Simulation summary

[r2SCAN+U+rVV10] Co7Si6O12Cl14 (P-3), temperature: 300 (remark: without scattering by spins): largest principal value of the r2SCAN+U+vdW lattice thermal conductivity tensor at 300 K = 14.3 W/(m K), average lattice thermal conductivity of the isotopically pure crystal at 300 K (BTE, r2SCAN+U) = 9.91 W/(m K), lattice thermal conductivity along the a axis at 300 K from the Boltzmann transport equation with r2SCAN+U = 14.33 W/(m K), b-axis κ_L at 300 K from the phonon BTE with r2SCAN+U = 14.33 W/(m K), c-axis lattice thermal conductivity at 300 K from the Boltzmann transport equation with r2SCAN+U = 0.60 W/(m K)